Simulation summary

formula & space group & observed & functional & crystallographic density D$_{x}$ [g/cm^3] & energy relative to competing phases [meV/atom] \\
\hline
MoO$_{3}$ & R3c & MoO3 (Pnma): density 4.7 g/cm³ (given as relative density) & r²SCAN+U & 4.45 & 14 \\